Simulation summary

Within LDA, a neutral O monovacancy (V_O) (site 1 of 3) in ordered Ge₀.₂₅Si₀.₇₅O₂ [No. 65] (24-atom cell, μ_i = μ_i(pure element)) (remark: doubtful: it includes the strain energy of another functional's geometry) is found to have a formation energy of 7.04 eV. Within MACE-MPA-0 (machine-learned potential), a neutral Cr monovacancy (V_Cr) in lithium chromium sulfide (LiCrS₂) [No. 12] (32-atom cell, μ_i = μ_i(pure element)) is found to have a formation energy of 3.64 eV. A neutral As vacancy in tetragonal CuMnAs [P4/nmm] (24-atom cell, from the pure elements) was studied in MACE-MPA-0 (machine-learned potential), where its formation energy equals 1.36 eV. The neutral Li self-interstitial (Liᵢ) in dilithium peroxide [No. 189] (Li-rich case, periodic cell with 36 atoms) was studied in SCAN (remark: doubtful: it includes the strain energy of another functional's geometry), where its formation energy equals 0.19 eV. Within r²SCAN, a neutral Ta monovacancy (V_Ta) (next to 6 Se) in ordered TaSe₁.₅S₀.₅ [No. 156] (24-atom cell, μ_i = μ_i(pure element)) (remark: doubtful: it includes the strain energy of another functional's geometry) is found to have a formation energy of 3.31 eV. A neutral Mo-on-Ta antisite in NbTaMo2 [I4/mmm] (under -3% of biaxial strain in the (001) plane, 32-atom cell, from the pure elements) was studied in RPBE (remark: doubtful: it includes the strain energy of another functional's geometry), where its formation energy equals -0.09 eV. A neutral Al-on-P antisite (next to 1 B) in Al6GaBP8 [I-4m2] (32-atom cell, from the pure elements) was studied in MACE-MPA-0 (machine-learned potential), where its formation energy equals 1.98 eV. Within PET-MAD-S 1.6 (machine-learned potential), a neutral Ta-on-Ru antisite in TaRuN [P4/nmm] (24-atom cell, from the pure elements) is found to have a formation energy of -1.49 eV.